{"formula": "KMgSbCl6", "sg": "P312", "xc": "PET-OMAD-S+D3(BJ) (machine-learned potential)", "remark": "without LO-TO splitting", "highest phonon wavenumber at q = 0 (without LO–TO splitting) [cm⁻¹]": 299}